DFT results

| Compound | Case | Method | Remark | Harmonic wavenumber (intensity-weighted mean) [cm-1] |
|---|---|---|---|---|
| α-cristobalite SiO₂(101) surface with 4.9 NH₂/nm² | band of the symmetric N-H stretch of weakly hydrogen-bonded NH2 bonded to Si (2 modes per cell) at the reacting site after the step N-H* + HfCl4 → N-HfCl3* + HCl, 1.6 nm² cell | PBEsol | such values missed their lab check in r2SCAN+rVV10; one of several forms of this termination; the product may have lower forms | 3332 |